Computed values

## calcium- and niobium-codoped wurtzite GaN, with 16.7% and 8.33% of cation sites occupied, respectively, σ = 0, single SQS configuration, Ga36Ca8Nb4N48
r²SCAN+rVV10 results
mean wurtzite u value: 0.3815

## wurtzite ZnO doped with 25% Be on the cation sites, (0001) thin film under -3% biaxial strain, one quasirandom Zn36Be12O48 supercell
r²SCAN+rVV10 results
mean wurtzite u value: 0.3695